Computed values

When the band of the twist of CH2 bonded to C and N (mixed with the rock of CH3 bonded to C; one mode per cell) at the reacting site after the step O-SiMe3* + SiH2(NEt2)2 → O-SiH2(NEt2)* + SiMe3(NEt2) (earlier: SiMe3(NMe2) binds at O-H and loses NMe2 as HNMe2) on hydroxylated α-cristobalite SiO2(101) (single silanols, 4.9 OH/nm²) (computational cell 1.6 nm² in area) is calculated with rev-vdW-DF2 (remark: such values missed their lab check in r2SCAN+rVV10; the product may have lower forms), the harm. freq. is 1283 cm⁻¹.